{"formula": "hexagonal HfCu₂Al", "sg": "P6₃/mmc, hexagonal", "xc": "r2SCAN+D3(BJ)-ATM", "DOS within ~0.2 eV of E_F [states/eV per atom]": 0.302}
{"formula": "Zr2PdPt3Al2", "sg": "P3m1", "xc": "DFT (r2SCAN)", "density [g/cc]": 11.24, "mean NN distance [angstrom]": 2.640, "unit-cell edge length a [angstrom]": 4.274, "c [angstrom]": 8.667, "mean bond length between the Pt site and its 11 nearest neighbours [angstrom]": 2.790}
{"formula": "In2AlN3", "sg": "P-3m1", "case": "+2.4% biaxial strain in the (0001) plane", "xc": "DFT (r2SCAN)", "remark": "without LO-TO splitting", "highest optical phonon frequency at Γ [cm-1]": 601}
{"formula": "tetragonal ScRuCo₂C", "sg": "P4/mmm, tetragonal", "xc": "PET-OMat-S (machine-learned potential)", "formation enthalpy [eV per atom]": -0.31}